Calculated properties

Compound; Space group; Method; Result
MgNiO3; R-3, #148; DFT-r2SCAN; magnetic moment 0.00 μB per atom
Ni3HgIn2; P6/mmm, #191; DFT-r2SCAN; computed band-gap energy 0.00 eV
indium arsenate; Pbcn, #60; DFT-r2SCAN; magnetic moment 0.00 μB per atom
Ba3HSi5B7O24; P1, #1; DFT-r2SCAN; "hole self-trapping energy 0.74 eV; depth of the hole polaron level 1.75 eV"